compound	system	method	remark	electronic DOS in a window of about ±0.4 eV centered on the Fermi energy [states/eV per atom]
delafossite PtCoO₂	Au_Pt, site fraction 1/7	DFT-PBEsol	doubtful: the average over energy may be far from the value at the Fermi level itself, and can even change the other way	0.281